With r2SCAN meta-GGA, we obtain for HfRhGe [P-62m] (pressure: 8 GPa) a density of states within about 0.2 eV of the Fermi energy of 0.561 states/eV per atom. With DFT-LDA, we obtain for MnGeN₂ [P3m1] ((0001) in-plane biaxial strain of -1%) (remark: not the ground state) a density of states within about 0.2 eV of the Fermi energy of 0.519 states/eV per atom, an average v_F of 2.374 10⁵ m/s, a spin polarization P close to the Fermi level of -50.91 % and a maximum spin magnetic moment on a single atom of 1.937 μ_B. Experimentally, unstrained MnGeN2 (Pna21) has an ordered moment of 3.5 μB (for Mn, 298 K).